Simulation summary

| crystal | case | theory | remark | adsorbate-induced vacuum level shift relative to the adsorbate-free surface [eV] |
|---|---|---|---|---|
| dried amorphous SiO$_{2}$ surface with strained, exposed Si and a free OH density of 1.4 nm⁻² | intact adsorbed 1,2,4-triazole, θ = 0.69 nm⁻² | r2SCAN on r2SCAN+rVV10 geometries | one small patch, and a learned potential made the glass; the surface is metastable, as it has a lower form | -1.21 |
| hydroxylated monoclinic HfO2(-111), with 2.3 terminal OH and 2.3 bridging OH per nm² | adsorbed product of the step O-H* + Ru(EtCp)(dmpd) → O-Ru(EtCp)* + Hdmpd (dmpd = 2,4-dimethylpentadienyl), coverage 0.76 per nm² | r2SCAN on r2SCAN+rVV10 geometries | the product may have lower forms | -0.51 |
| H-terminated Si$_{0.5}$Ge$_{0.5}$(100)-(2×1) (one H per dimer atom) | adsorbed product of the step Si-H* + SiH2Cl2 → Si-SiH2Cl* + HCl, θ = 0.82 nm⁻² | r2SCAN on r2SCAN+rVV10 geometries | one random arrangement of the alloy; the product may have lower forms | 0.21 |
| clean m-ZrO$_{2}$($\bar{1}$11) | adsorbed product of the step Hf(NMe2)4 → Hf(NMe2)3* + NMe2*, θ = 0.75 nm⁻² | r2SCAN on r2SCAN+rVV10 geometries | the product may have lower forms | -0.62 |
| bare AlN(10-10) | intact adsorbed SiMe3(NMe2), coverage 1.08 per nm² | r2SCAN on r2SCAN+rVV10 geometries | at best metastable, as a reacted form is lower | -1.00 |
| pristine am-InGaZnO$_{4}$ surface | intact adsorbed XeF2, θ = 0.86 nm⁻² | r2SCAN on r2SCAN+rVV10 geometries | one small patch, and a learned potential made the glass; at best metastable, as a reacted form is lower | -0.39 |
| amorphous Al$_{2}$O$_{3}$ bearing 7.2 OH groups per square nanometer | intact adsorbed SiF2, θ = 0.90 nm⁻² | r2SCAN on r2SCAN+rVV10 geometries | one small patch, and a learned potential made the glass; the surface is metastable, as it has a lower form; a bond of the surface opens | 0.24 |
| silicon (100) surface (2×1) whose dimers each carry one hydrogen atom and one OH group, with all the groups on the same side of the row | reacted XeF2 (split into Xe (with no bond to the surface) and 2 × F (on Si)), θ = 0.85 nm⁻² | r2SCAN on r2SCAN+rVV10 geometries | other products may be lower | 0.53 |